Compound, Space group, Theory, Formation energy [eV atom⁻¹], measured
Cu2TiSi2, "I4/mmm, No. 139", r2SCAN, -0.30, -
AlBe2LiTe4, "I-42m, No. 121", r2SCAN, -0.62, -
TaGeAs, "P4/nmm, No. 129", LDA, -0.44, -
GaNi2Co3, "C2/m, No. 12", r2SCAN, -0.08, -
SnAlZnCu3O6, "C2, No. 5", r2SCAN, -1.60, -
Bi2Ga6Rh8Ba, "Immm, No. 71", r2SCAN, -0.67, -
SnCu2Na, "R-3m, No. 166", r2SCAN+rVV10, -0.02, -
SnAl2Rh3, "P4/mmm, No. 123", r2SCAN, -0.84, -
MgO, "P3m1, No. 156", r2SCAN, -2.90, "MgO (periclase): formation enthalpy = -143.81 kcal/mol (single crystal, 298.15 K, macrocrystal)"
Ti3Te2O12, R-3, HSE06, -2.07, -
Hf20SrSe12, "R-3m, No. 166", r2SCAN, -1.01, -
π-YBO3, -, r2SCAN, -3.38, -
ZnCdMgF6, "P4_2nm, No. 102", r2SCAN, -2.94, -
CsHf6Te2Se2, P-4m2, r2SCAN+rVV10, -0.91, -
AlGeS, "R-3m, No. 166", r2SCAN+D4, -0.66, -
Sn(PO4)(OH)·H2O, "P-1, No. 2", r2SCAN, -1.70, -
BiNdSr2O6, "P2_1/c, No. 14", r2SCAN, -2.58, -
AlOsReSi2, "I4mm, No. 107", r2SCAN, -0.52, -
ZnOHF, "Pnma, No. 62", HSE06, -1.73, -
TiAl2La2CaO9, "P3c1, No. 158", r2SCAN, -3.55, -
OsCr7Pb8O32, "P1, No. 1", r2SCAN, -1.68, -
MnRhB2, Amm2, r2SCAN, -0.36, -
LuSeI, Pmmn, HSE06, -1.85, -
Ga5TlPt6, "P-62m, No. 189", r2SCAN, -0.61, -